Calculations on Pb<sub>2</sub>SnSiCl<sub>12</sub> (space group C2) with PET-OMAD-S+D3(BJ) (machine-learned potential) (remark: doubtful: the cell and its end members may not have kept one structure) yield an energy of mixing from PbSiCl6 and PbSnCl6 in the P312 structure of -0.291 meV/atom.